First-principles data

gaseous ZrCl3(SMe) by PBE0-D3(BJ) → permanent electric dipole moment 2.14 D, energy of the highest-lying occupied molecular orbital -7.84 eV, theoretical H-L gap 5.32 eV, ZPE 111.7 kJ mol⁻¹, entropy at 298 K and standard pressure 427 J/(mol K), harmonic frequency of the strongest IR band 415 cm-1